formula, symmetry, case, method, calculated E_gap [eV], experiment
LaBi2O4Br, "P4/mmm, No. 123", "+1.6% uniaxial strain along [100], other dimensions held", HSE, 2.00, -
SiC, "Imm2, No. 44", at 8 GPa, GLLB-SC, 0.64, SiC (phase not stated) at ambient pressure: band gap 2.86 eV (indirect)